Crystal; Symmetry; System; Method; Remark; Result
amorphous In-Zn oxide (In:Zn = 5:1); -; "In atom (bonded to 6 O; to 5 O without the defect; 3.90 Å from the defect) at an O vacancy holding one H (charge +1; as H on metal; the missing O was bonded to 4 In; nearest metals In at 2.0 Å, In at 2.4 Å, In at 2.4 Å, In at 2.9 Å and In at 3.4 Å)"; DFT-r2SCAN; "such values missed their lab check, which had only other elements; a learned potential made the glass"; "¹¹⁵In nuclear quadrupole coupling constant (C_Q) 301 MHz; asymmetry parameter η of the electric field gradient tensor 0.83"
Si(110) with a single hydrogen atom chemisorbed on each first-layer silicon atom; -; etch step (*Si)(*SiH)2SiCl + Cl2(g) → (*SiH)2SiCl2 + *SiCl (Cl2 breaking the Si-Si back bond), 1.25 nm² supercell; HSE06-D3(BJ)//r2SCAN+rVV10; its k-points omit Γ, so the gap may be too wide; "calculated band gap of the thin slab before the reaction step, including surface states 2.51 eV; vacuum-referenced highest occupied eigenvalue of the slab prior to the step -5.71 eV; E_LUMO − E_vac of the slab before reaction -3.20 eV; calculated gap between the highest occupied and lowest unoccupied levels of the thin slab, surface states included, after the step and loss of any gaseous product 2.52 eV; highest occupied energy level of the slab relative to vacuum after the reaction step and removal of any gaseous product -6.05 eV; lowest unoccupied energy level of the slab relative to vacuum after the reaction step and removal of any gaseous product -3.52 eV"
α-AlF₃(11-20); -; ligand transfer F* + Hhfac → hfac* + HF, which hands hfac to a top Al atom (originally bonded to 5 F), surface unit cell of 1.39 nm²; r2SCAN+rVV10; -; length of the O–Al bond formed in the reaction, in the product geometry 1.84 Å
amorphous HfAl2O5; -; reaction Hf-O + H2 → Hf-H + H-O of one molecule with one Hf-O bond, at one 2 Å bond picked as typical, with the attacked Hf bonded to 7 O, and the leaving O to 1 Al and 2 Hf at angles of 103° and 121° to the bond, in the product; r2SCAN+rVV10; "a learned potential made the glass; the attacked bond doesn't fully break"; "Bader charge on the attacked Hf atom 2.50 e; Bader effective charge of the departing O atom -1.41 e; Bader charge q of the attacking H from the incoming molecule -0.50 e; net atomic charge of the transferred H from Bader analysis 0.63 e"
(111) face of germanium with one hydrogen atom chemisorbed on each outermost atom; -; band of the bend of GeH bonded to three Ge (10 modes per cell) at the reacting site before the step Ge-H* + MoO2Cl2 → Ge-MoO2Cl* + HCl, 1.2 nm² supercell; r2SCAN+rVV10; -; "harmonic freq. (intensity-weighted avg.) 569 cm-1; harmonic frequency with H replaced by D 406 cm-1"
Rh(CH₂CHCH₂)₃ on O/Rh(111) at an O precoverage of 5.1 atoms/nm²; -; 1.57 nm² surface supercell; r2SCAN+rVV10//rev-vdW-DF2; "the same calculation in rev-vdW-DF2 missed its lab check on clean surfaces; an adsorbed state may be short-lived; it may split as it lands; the slab's lower magnetic state isn't used; it binds differently on the clean surface"; coverage-induced change in adsorption energy from the clean surface (positive if weaker) 0.57 eV
tetragonal ZrO₂; -; C at an interstitial site; r2SCAN with HSE06 band edges; a lower state may be missing; minimum stable charge state -2 e
zinc-blende SiGe; F-43m; Cu on Si's site, an ordered alloy, charge -1, atom: Ge with 1 Cu at 2.31 Å and 3 Si at 2.37 to 2.41 Å, 2.3 Å from the defect; r2SCAN ΔSCF; "such values missed their lab check; the ground state's spin is unsure; one k-point can split like atoms by about 0.3 eV"; "binding-energy shift of the Ge 2p photoemission peak from its position in the defect-free material -1.00 eV; initial-state component of the germanium 2p XPS chemical shift, referenced to the defect-free host -0.90 eV; screening contribution to the Ge 2p binding-energy shift with respect to the pristine crystal -0.10 eV"